r²SCAN gives PtPd8Nb2 [No. 12] a volume per atom of 15 Å3/atom.
r2SCAN+U gives Ca3Mg2FeC6O18 [No. 2] a compression modulus of 99 GPa.
an optimally tuned hybrid (PBE-based) gives SnAg2SeS2 [No. 36] a tuned short-range exact-exchange mixing parameter of 27.5 % and a Wannier function spread (tuning orbital) of 2.07 Å².
phonons alone in PBEsol, at 300 K gives Sn2Cu4Nd3Ge2 [No. 71] an electron MFP at 300 K of 15.5 nm.